compound, symmetry, experiment, functional, result
Cs₂LiScCl₆, R-3m, -, HSE, calculated minimum direct energy gap 5.41 eV
rhombohedral potassium iodate, R3m, "KIO3 (P1): optical gap = 4.02 eV (single crystal, 298 K, optical absorption edge)", evGW0 from r²SCAN, minimum vertical QP gap in eigenvalue-only self-consistent GW with fixed W (evGW0) 4.98 eV
Pb9Te10, R-3m, -, r²SCAN, total magnetic moment per atom 0.00 μB/atom
"HfO2: monoclinic HfO2 with 1 O and 3 H added, in charge state −1, structure b6a650", -, -, PBEsol, E − E_initial -1.99 eV